First-principles data

a collision-limit estimate on ωB97M-V//PBE0-D3(BJ) run on gas-phase reaction FeF2 → FeF + F (remark: not checked against measurements; a ground state's spin is unsure) finished: maximum possible log10 k∞ at 200 °C, k∞ in s⁻¹ = -45.4, maximum possible log10 k∞ at 300 °C, k∞ in s⁻¹ = -34.5, maximum possible log10 k∞ at 400 °C, k∞ in s⁻¹ = -26.9
a collision-limit estimate on ωB97M(2)//PBE0-D3(BJ) run on gas-phase reaction AlMe(NH2)2 → AlMe(NH2) + NH2 (remark: not checked against measurements) finished: maximum possible log10 k∞ at 200 °C, k∞ in s⁻¹ = -31.6, maximum possible log10 k∞ at 300 °C, k∞ in s⁻¹ = -22.9, maximum possible log10 k∞ at 400 °C, k∞ in s⁻¹ = -16.8
a collision-limit estimate on CCSD(T)//PBE0-D3(BJ) run on gas-phase reaction Ga(OiPr) → Ga + OiPr (remark: not checked against measurements) finished: maximum possible log10 k∞ at 200 °C, k∞ in s⁻¹ = -28.8, maximum possible log10 k∞ at 300 °C, k∞ in s⁻¹ = -20.9, maximum possible log10 k∞ at 400 °C, k∞ in s⁻¹ = -15.4
a collision-limit estimate on ωB97M-V//PBE0-D3(BJ) run on gas-phase reaction WCl5(OH) → WCl4(OH) + Cl (remark: not checked against measurements) finished: maximum possible log10 k∞ at 200 °C, k∞ in s⁻¹ = -3.1, maximum possible log10 k∞ at 300 °C, k∞ in s⁻¹ = 0.4, maximum possible log10 k∞ at 400 °C, k∞ in s⁻¹ = 2.9
a collision-limit estimate on CCSD(T)//PBE0-D3(BJ) run on gas-phase reaction ZrCl3(NCO) → ZrCl3 + NCO (remark: not checked against measurements) finished: maximum possible log10 k∞ at 200 °C, k∞ in s⁻¹ = -35.0, maximum possible log10 k∞ at 300 °C, k∞ in s⁻¹ = -25.7, maximum possible log10 k∞ at 400 °C, k∞ in s⁻¹ = -19.1
a collision-limit estimate on ωB97M-V//PBE0-D3(BJ) run on the gas-phase reaction Cu(C5Me5) → Cu + C5Me5 (remark: not checked against measurements) finished: maximum possible log10 k∞ at 200 °C, k∞ in s⁻¹ = -2.9, maximum possible log10 k∞ at 300 °C, k∞ in s⁻¹ = 0.6, maximum possible log10 k∞ at 400 °C, k∞ in s⁻¹ = 3.1
a collision-limit estimate on r2SCAN-D4//PBE0-D3(BJ) run on the gas-phase reaction Ta(NtBu)(NEtMe)3 → Ta(NtBu)(NEtMe)2 + NEtMe (remark: not checked against measurements) finished: maximum possible log10 k∞ at 200 °C, k∞ in s⁻¹ = -18.1, maximum possible log10 k∞ at 300 °C, k∞ in s⁻¹ = -11.3, maximum possible log10 k∞ at 400 °C, k∞ in s⁻¹ = -6.5
a collision-limit estimate on PBE0-D3(BJ) run on gas-phase reaction [Pb(OtBu)2]2 → 2 Pb(OtBu)2 (remark: not checked against measurements) finished: maximum possible log10 k∞ at 200 °C, k∞ in s⁻¹ = 1.8, maximum possible log10 k∞ at 300 °C, k∞ in s⁻¹ = 5.1, maximum possible log10 k∞ at 400 °C, k∞ in s⁻¹ = 7.4
a collision-limit estimate on CCSD(T)//PBE0-D3(BJ) run on gas-phase reaction Ga(NH2)2(NMe2) → Ga(NH2)2 + NMe2 (remark: not checked against measurements) finished: maximum possible log10 k∞ at 200 °C, k∞ in s⁻¹ = -16.8, maximum possible log10 k∞ at 300 °C, k∞ in s⁻¹ = -10.5, maximum possible log10 k∞ at 400 °C, k∞ in s⁻¹ = -6.1
a collision-limit estimate on PBE0-D3(BJ) run on gas-phase reaction Sc(NMe2)3 → Sc(NMe2)2 + NMe2 (remark: not checked against measurements) finished: maximum possible log10 k∞ at 200 °C, k∞ in s⁻¹ = -18.3, maximum possible log10 k∞ at 300 °C, k∞ in s⁻¹ = -11.6, maximum possible log10 k∞ at 400 °C, k∞ in s⁻¹ = -7.0
a collision-limit estimate on CCSD(T)//PBE0-D3(BJ) run on gas-phase reaction [Sc(SiH3)3]2 → 2 Sc(SiH3)3 (remark: not checked against measurements) finished: maximum possible log10 k∞ at 200 °C, k∞ in s⁻¹ = -16.7, maximum possible log10 k∞ at 300 °C, k∞ in s⁻¹ = -9.8, maximum possible log10 k∞ at 400 °C, k∞ in s⁻¹ = -4.9
a collision-limit estimate on ωB97M-V//PBE0-D3(BJ) run on gas-phase reaction CuCp(thf) → CuCp + THF, thf: tetrahydrofuran (remark: not checked against measurements) finished: maximum possible log10 k∞ at 200 °C, k∞ in s⁻¹ = 6.8, maximum possible log10 k∞ at 300 °C, k∞ in s⁻¹ = 8.8, maximum possible log10 k∞ at 400 °C, k∞ in s⁻¹ = 10.2
a collision-limit estimate on PBE0-D3(BJ) run on the gas-phase reaction SiF3(SH) → SiF3 + SH (remark: not checked against measurements) finished: maximum possible log10 k∞ at 200 °C, k∞ in s⁻¹ = -26.0, maximum possible log10 k∞ at 300 °C, k∞ in s⁻¹ = -18.4, maximum possible log10 k∞ at 400 °C, k∞ in s⁻¹ = -13.1
a collision-limit estimate on PBE0-D3(BJ) run on gas-phase reaction [Ag(OEt)]2 → 2 Ag(OEt) (remark: not checked against measurements) finished: maximum possible log10 k∞ at 200 °C, k∞ in s⁻¹ = 1.0, maximum possible log10 k∞ at 300 °C, k∞ in s⁻¹ = 4.3, maximum possible log10 k∞ at 400 °C, k∞ in s⁻¹ = 6.6
a collision-limit estimate on ωB97M-V//PBE0-D3(BJ) run on the gas-phase reaction TaCl5(PH3) → TaCl5 + PH3 (remark: not checked against measurements) finished: maximum possible log10 k∞ at 200 °C, k∞ in s⁻¹ = 11.0, maximum possible log10 k∞ at 300 °C, k∞ in s⁻¹ = 12.1, maximum possible log10 k∞ at 400 °C, k∞ in s⁻¹ = 12.8
a collision-limit estimate on PBE0-D3(BJ) run on gas-phase reaction Rh(acac)(C2H4)2 → Rh(acac)(C2H4) + C2H4, acac: acetylacetonato (remark: not checked against measurements) finished: maximum possible log10 k∞ at 200 °C, k∞ in s⁻¹ = 0.0, maximum possible log10 k∞ at 300 °C, k∞ in s⁻¹ = 3.3, maximum possible log10 k∞ at 400 °C, k∞ in s⁻¹ = 5.6
a collision-limit estimate on r2SCAN-D4//PBE0-D3(BJ) run on gas-phase reaction GeCl3(NHiPr) → GeCl3 + NHiPr (remark: not checked against measurements) finished: maximum possible log10 k∞ at 200 °C, k∞ in s⁻¹ = -13.1, maximum possible log10 k∞ at 300 °C, k∞ in s⁻¹ = -7.3, maximum possible log10 k∞ at 400 °C, k∞ in s⁻¹ = -3.2
a collision-limit estimate on ωB97M(2)//PBE0-D3(BJ) run on gas-phase reaction WCl5(OiPr) → WCl4(OiPr) + Cl (remark: not checked against measurements) finished: maximum possible log10 k∞ at 200 °C, k∞ in s⁻¹ = -7.6, maximum possible log10 k∞ at 300 °C, k∞ in s⁻¹ = -3.4, maximum possible log10 k∞ at 400 °C, k∞ in s⁻¹ = -0.3
a collision-limit estimate on ωB97M(2)//PBE0-D3(BJ) run on gas-phase reaction B(NH2)(NMe2)2 → B(NH2)(NMe2) + NMe2 (remark: not checked against measurements) finished: maximum possible log10 k∞ at 200 °C, k∞ in s⁻¹ = -30.6, maximum possible log10 k∞ at 300 °C, k∞ in s⁻¹ = -21.7, maximum possible log10 k∞ at 400 °C, k∞ in s⁻¹ = -15.5
a collision-limit estimate on ωB97M(2)//PBE0-D3(BJ) run on gas-phase reaction RuCpCl(CO)2 → RuCl(CO)2 + Cp (remark: not checked against measurements; far from the other functionals) finished: maximum possible log10 k∞ at 200 °C, k∞ in s⁻¹ = -21.7, maximum possible log10 k∞ at 300 °C, k∞ in s⁻¹ = -14.2, maximum possible log10 k∞ at 400 °C, k∞ in s⁻¹ = -9.0
a collision-limit estimate on ωB97M-V//PBE0-D3(BJ) run on the gas-phase reaction Si(tBu)F3 → SiF3 + tBu (remark: not checked against measurements) finished: maximum possible log10 k∞ at 200 °C, k∞ in s⁻¹ = -22.5, maximum possible log10 k∞ at 300 °C, k∞ in s⁻¹ = -15.1, maximum possible log10 k∞ at 400 °C, k∞ in s⁻¹ = -9.8
a collision-limit estimate on r2SCAN-D4//PBE0-D3(BJ) run on the gas-phase reaction BeCl2 → BeCl + Cl (remark: not checked against measurements) finished: maximum possible log10 k∞ at 200 °C, k∞ in s⁻¹ = -41.7, maximum possible log10 k∞ at 300 °C, k∞ in s⁻¹ = -31.5, maximum possible log10 k∞ at 400 °C, k∞ in s⁻¹ = -24.4
a collision-limit estimate on ωB97M(2)//PBE0-D3(BJ) run on the gas-phase reaction Se(tBu)Cl → SeCl + tBu (remark: not checked against measurements) finished: maximum possible log10 k∞ at 200 °C, k∞ in s⁻¹ = -9.6, maximum possible log10 k∞ at 300 °C, k∞ in s⁻¹ = -4.6, maximum possible log10 k∞ at 400 °C, k∞ in s⁻¹ = -1.1
a collision-limit estimate on r2SCAN-D4//PBE0-D3(BJ) run on gas-phase reaction GeEt4 → GeEt3 + Et (remark: not checked against measurements) finished: maximum possible log10 k∞ at 200 °C, k∞ in s⁻¹ = -11.2, maximum possible log10 k∞ at 300 °C, k∞ in s⁻¹ = -5.6, maximum possible log10 k∞ at 400 °C, k∞ in s⁻¹ = -1.7
a collision-limit estimate on ωB97M-V//PBE0-D3(BJ) run on gas-phase reaction SiMe3(CF3) → SiMe3 + CF3 (remark: not checked against measurements) finished: maximum possible log10 k∞ at 200 °C, k∞ in s⁻¹ = -25.0, maximum possible log10 k∞ at 300 °C, k∞ in s⁻¹ = -17.3, maximum possible log10 k∞ at 400 °C, k∞ in s⁻¹ = -11.8
a collision-limit estimate on r2SCAN-D4//PBE0-D3(BJ) run on gas-phase reaction AlMeCl2(NH3) → AlMeCl2 + NH3 (remark: not checked against measurements) finished: maximum possible log10 k∞ at 200 °C, k∞ in s⁻¹ = 2.3, maximum possible log10 k∞ at 300 °C, k∞ in s⁻¹ = 4.9, maximum possible log10 k∞ at 400 °C, k∞ in s⁻¹ = 6.7
a collision-limit estimate on ωB97M-V//PBE0-D3(BJ) run on gas-phase reaction TeMeI → TeMe + I (remark: not checked against measurements; spin-orbit coupling is treated only roughly) finished: maximum possible log10 k∞ at 200 °C, k∞ in s⁻¹ = -1.1, maximum possible log10 k∞ at 300 °C, k∞ in s⁻¹ = 1.8, maximum possible log10 k∞ at 400 °C, k∞ in s⁻¹ = 3.8
a collision-limit estimate on r2SCAN-D4//PBE0-D3(BJ) run on the gas-phase reaction Zn(NH2)2 → Zn(NH2) + NH2 (remark: not checked against measurements) finished: maximum possible log10 k∞ at 200 °C, k∞ in s⁻¹ = -19.3, maximum possible log10 k∞ at 300 °C, k∞ in s⁻¹ = -12.9, maximum possible log10 k∞ at 400 °C, k∞ in s⁻¹ = -8.4
a collision-limit estimate on ωB97M-V//PBE0-D3(BJ) run on gas-phase reaction Hf(CF3)(NMe2)3 → Hf(CF3)(NMe2)2 + NMe2 (remark: not checked against measurements; a species has a lower, rearranged form) finished: maximum possible log10 k∞ at 200 °C, k∞ in s⁻¹ = -25.5, maximum possible log10 k∞ at 300 °C, k∞ in s⁻¹ = -17.5, maximum possible log10 k∞ at 400 °C, k∞ in s⁻¹ = -11.9
a collision-limit estimate on r2SCAN-D4//PBE0-D3(BJ) run on gas-phase reaction [Cu(iPr-amd)]2 → 2 Cu(iPr-amd), iPr-amd: N,N'-diisopropylacetamidinato (remark: not checked against measurements; the functionals disagree widely) finished: maximum possible log10 k∞ at 200 °C, k∞ in s⁻¹ = -28.2, maximum possible log10 k∞ at 300 °C, k∞ in s⁻¹ = -19.4, maximum possible log10 k∞ at 400 °C, k∞ in s⁻¹ = -13.3
a collision-limit estimate on r2SCAN-D4//PBE0-D3(BJ) run on gas-phase reaction Si(NMe2)3(OEt) → Si(NMe2)3 + OEt (remark: not checked against measurements) finished: maximum possible log10 k∞ at 200 °C, k∞ in s⁻¹ = -30.3, maximum possible log10 k∞ at 300 °C, k∞ in s⁻¹ = -21.4, maximum possible log10 k∞ at 400 °C, k∞ in s⁻¹ = -15.1
a collision-limit estimate on CCSD(T)//PBE0-D3(BJ) run on gas-phase reaction YCp2(SiH3) → YCp2 + SiH3 (remark: not checked against measurements; the program warned about an electronic state) finished: maximum possible log10 k∞ at 200 °C, k∞ in s⁻¹ = -13.2, maximum possible log10 k∞ at 300 °C, k∞ in s⁻¹ = -7.9, maximum possible log10 k∞ at 400 °C, k∞ in s⁻¹ = -4.1